Simulation summary

Q: What does transition-state theory on HSE06-D3(BJ)//r2SCAN+rVV10 give for the reaction O-H* + Ru(EtCp)(dmpd) → O-Ru(EtCp)* + Hdmpd (Ru(EtCp)(dmpd) = (2,4-dimethylpentadienyl)(ethylcyclopentadienyl)ruthenium) on methylated a-SiO2 representing SiOCH, with surface densities of 2.8 nm⁻² for Si-CH3 and 1.4 nm⁻² for OH (1.45 nm² surface unit cell, gas-phase pressure of 10 Pa) (remark: r2SCAN+rVV10 missed its lab check on sticking probabilities; one patch of a glass that a learned potential made; the saddle may be that of another motion; the slab may have a lower form)?
A: The Arrhenius activation energy at 250 °C, relative to the adsorbed state is 1.32 eV, the log10 k_fwd (k_fwd in s⁻¹, adsorbed reactant) at 250 °C is 0.3, the log kb (base 10, backward reaction, s⁻¹) at 250 °C is 5.6 and the log10 of the one-way (forward) rate per site in s⁻¹ at 250 °C, with no reverse reaction is -5.0.

Q: What does transition-state theory on r2SCAN+rVV10 give for the reaction O-H* + Hf(NEtMe)4 → O-Hf(NEtMe)3* + HNEtMe (Hf(NEtMe)4 = tetrakis(ethylmethylamido)hafnium) at a full inhibitor layer of acetylacetone (enol) (bound by Hacac + OH* → C5H7O2* + H2O; 3.3 per nm²) on amorphous HfO2 surface with an OH density of 6.7 nm⁻² (1.19 nm² surface unit cell, gas-phase pressure of 10 Pa) (remark: not checked against measurements; a surface atom is drawn up, over an unknown barrier; an unconfirmed saddle; crowded by its periodic images; one patch of a glass that a learned potential made; with estimated vibrations)?
A: The Arrhenius activation energy at 250 °C, relative to the adsorbed state is 1.90 eV, the log10 of the pre-exponential factor for the reaction from the adsorbed state in s⁻¹ at 250 °C is 9.4 and the log10 k_fwd (k_fwd in s⁻¹, adsorbed reactant) at 250 °C is -8.9.

Q: What does transition-state theory on optB88-vdW//r2SCAN+rVV10 give for the reaction MoOF3* + H2 → MoHOF2* + HF on NH2/NH-terminated a-Si3N4 (4.3 and 4.3 groups/nm², respectively) following N–H* + MoOF4(g) → N–MoOF3* + HF(g) (1.16 nm² surface unit cell, gas-phase pressure of 10 Pa) (remark: not checked against measurements; an unconfirmed saddle; its edge-sharing tetrahedra may be unusually reactive; one patch of a glass that a learned potential made; the slab has a lower form; with estimated vibrations)?
A: The Arrhenius activation energy at 250 °C, relative to the adsorbed state is 1.60 eV, the log10 k_fwd (k_fwd in s⁻¹, adsorbed reactant) at 250 °C is -3.5, the log kb (base 10, backward reaction, s⁻¹) at 250 °C is 7.6 and the log10 of the probability of reaction per gas-surface collision at 250 °C is -16.4.

Task: estimate the transition-state theory on optB88-vdW//r2SCAN+rVV10 result for the reaction Si-H* + HfI4 → Si-I* + HfHI3 on Si(100)-(2×1), with one H on each dimer atom (1.18 nm² cell, gas at 10 Pa) (remark: r2SCAN+rVV10 missed its lab check on sticking probabilities).
Answer: Arrhenius activation energy at 250 °C, relative to the adsorbed state 0.99 eV, log10 k_fwd (k_fwd in s⁻¹, adsorbed reactant) at 250 °C 2.5, log kb (base 10, backward reaction, s⁻¹) at 250 °C 8.5 and log10 of the probability of reaction per gas-surface collision at 250 °C -9.9

Task: estimate the transition-state theory on r2SCAN+rVV10 result for the reaction MoO2Cl2 → MoO2Cl2* (between the inhibitors) at a full inhibitor layer of hexafluoroacetylacetone (enol) (bound by Hhfac → C5HO2F6* + ½ H2; 2.6 per nm²) on clean (110) surface of molybdenum (1.54 nm² surface unit cell, gas-phase pressure of 10 Pa) (remark: not checked against measurements; from a constrained structure, not a true saddle; the inhibitors move aside, over an unknown barrier; the top may be a constrained point on the way into the layer; with estimated vibrations).
Answer: Arrhenius activation energy at 400 °C, relative to the adsorbed state 1.01 eV, log10 of the pre-exponential factor for the reaction from the adsorbed state in s⁻¹ at 400 °C 12.2, log10 k_fwd (k_fwd in s⁻¹, adsorbed reactant) at 400 °C 4.6, log kb (base 10, backward reaction, s⁻¹) at 400 °C -9.3 and log10 of the probability of reaction per gas-surface collision at 400 °C -9.6

Task: estimate the transition-state theory on optB88-vdW//r2SCAN+rVV10 result for the reaction Ru(EtCp)2 → C14H17Ru* + H* (by C-H scission; Ru(EtCp)2 = bis(ethylcyclopentadienyl)ruthenium) at a full inhibitor layer of butylphosphonic acid (bound by BuPO3H2 → PC4H10O3* + ½ H2; 5.7 per nm²), less one molecule per cell, on clean (0001) surface of ruthenium (1.57 nm² surface unit cell, gas-phase pressure of 10 Pa) (remark: not checked against measurements; the reference layer relaxed to a lower form; with estimated vibrations).
Answer: Arrhenius activation energy at 250 °C, relative to the adsorbed state 1.89 eV, log10 k_fwd (k_fwd in s⁻¹, adsorbed reactant) at 250 °C -5.3, log kb (base 10, backward reaction, s⁻¹) at 250 °C 13.0 and log10 of the probability of reaction per gas-surface collision at 250 °C -15.8

Task: estimate the transition-state theory on rev-vdW-DF2//r2SCAN+rVV10 result for the reaction Ru(EtCp)(NC4H4) → C11H12NRu* + H* (by C-H scission; Ru(EtCp)(NC4H4) = (ethylcyclopentadienyl)(pyrrolyl)ruthenium) on clean (110) surface of tungsten (1.13 nm² surface unit cell, gas-phase pressure of 10 Pa) (remark: this method missed its lab check on sticking probabilities; crowded by its periodic images; the adsorbed molecule has a nearly broken bond; with estimated vibrations).
Answer: Arrhenius activation energy at 250 °C, relative to the adsorbed state 1.22 eV and log10 k_fwd (k_fwd in s⁻¹, adsorbed reactant) at 250 °C 1.2

Q: What does transition-state theory on optB88-vdW//r2SCAN+rVV10 give for the reaction O-H* + Hf(OtBu)4 → O-Hf(OtBu)3* + tBuOH (Hf(OtBu)4 = tetrakis(tert-butoxo)hafnium) on amorphous Ta2O5 surface with an OH density of 4.7 nm⁻² (1.27 nm² surface unit cell, gas-phase pressure of 10 Pa) (remark: r2SCAN+rVV10 missed its lab check on sticking probabilities; a higher saddle may lie on the way; a lower path may exist; crowded by its periodic images; one patch of a glass that a learned potential made; the slab has a lower form)?
A: The Arrhenius activation energy at 250 °C, relative to the adsorbed state is 0.11 eV, the log10 k_fwd (k_fwd in s⁻¹, adsorbed reactant) at 250 °C is 10.8, the log kb (base 10, backward reaction, s⁻¹) at 250 °C is 12.7 and the log10 of the probability of reaction per gas-surface collision at 250 °C is 0.0.

Task: estimate the transition-state theory on optB88-vdW//r2SCAN+rVV10 result for the reaction MoF6 → MoF5* + F* at a full inhibitor layer of aniline (bound by aniline → C6H6N* + ½ H2; 4.5 per nm²), less one molecule per cell, on bare TiN(100) (1.78 nm² cell, gas at 10 Pa) (remark: not checked against measurements; from a constrained structure, not a true saddle; the adsorbed precursor is ionized, so this holds only at about one per cell; the rate leaves out the wait in a deeper state, so may be far too fast; the top may be a constrained point on the way into the layer; with estimated vibrations).
Answer: Arrhenius activation energy at 400 °C, relative to the adsorbed state 0.11 eV and log10 k_fwd (k_fwd in s⁻¹, adsorbed reactant) at 400 °C 11.3

Q: What does transition-state theory on optB88-vdW//r2SCAN+rVV10 give for the reaction Ru(EtCp)2 → C14H17Ru* + H* (by C-H scission; Ru(EtCp)2 = bis(ethylcyclopentadienyl)ruthenium) at a full inhibitor layer of butylphosphonic acid (bound by BuPO3H2 → PC4H10O3* + ½ H2; 5.4 per nm²) on clean (111) surface of copper (1.48 nm² surface unit cell, gas-phase pressure of 10 Pa) (remark: not checked against measurements; a surface atom is drawn up, over an unknown barrier; from a constrained structure, not a true saddle; with estimated vibrations)?
A: The Arrhenius activation energy at 250 °C, relative to the adsorbed state is 3.14 eV, the log10 k_fwd (k_fwd in s⁻¹, adsorbed reactant) at 250 °C is -16.4 and the log10 of the probability of reaction per gas-surface collision at 250 °C is -27.9.

Task: estimate the transition-state theory on rev-vdW-DF2//r2SCAN+rVV10 result for the reaction O-H* + MoO2Cl2 → O-MoO2Cl* + HCl at a full inhibitor layer of hexafluoroacetylacetone (enol) (bound by Hhfac + OH* → C5HO2F6* + H2O; 2.7 per nm²) on amorphous Al2O3 with 7.2 OH per nm² (1.11 nm² cell, gas at 10 Pa) (remark: not checked against measurements; one patch of a glass that a learned potential made; the slab has a lower form; with estimated vibrations).
Answer: Arrhenius activation energy at 400 °C, relative to the adsorbed state 1.45 eV, log10 k_fwd (k_fwd in s⁻¹, adsorbed reactant) at 400 °C 0.8, log kb (base 10, backward reaction, s⁻¹) at 400 °C 7.6 and log10 of the probability of reaction per gas-surface collision at 400 °C -14.0

Q: What does transition-state theory on optB88-vdW//r2SCAN+rVV10 give for the reaction O-H* + Ru(acac)3 → O-Ru(acac)2* + Hacac (Ru(acac)3 = tris(acetylacetonato)ruthenium) on amorphous TiO2 with 4.1 OH per nm² (1.46 nm² cell, gas at 10 Pa) (remark: r2SCAN+rVV10 missed its lab check on sticking probabilities; a lower, reacted state exists; one patch of a glass that a learned potential made; the saddle covers only part of the step)?
A: The Arrhenius activation energy at 250 °C, relative to the adsorbed state is 1.20 eV, the log10 k_fwd (k_fwd in s⁻¹, adsorbed reactant) at 250 °C is 0.7, the log kb (base 10, backward reaction, s⁻¹) at 250 °C is 3.0 and the log10 of the probability of reaction per gas-surface collision at 250 °C is -4.5.

Task: estimate the transition-state theory on r2SCAN+rVV10 result for the reaction RuCp2 → C10H9Ru* + H* (by C-H scission; RuCp2 = bis(cyclopentadienyl)ruthenium) on clean (111) surface of platinum (1.07 nm² surface unit cell, gas-phase pressure of 10 Pa) (remark: this method missed its lab check on sticking probabilities; a higher saddle may lie on the way; crowded by its periodic images; its electronic state is in doubt; the adsorbed molecule has a nearly broken bond; with estimated vibrations).
Answer: Arrhenius activation energy at 250 °C, relative to the adsorbed state 0.75 eV, log10 of the pre-exponential factor for the reaction from the adsorbed state in s⁻¹ at 250 °C 13.7 and log10 k_fwd (k_fwd in s⁻¹, adsorbed reactant) at 250 °C 6.5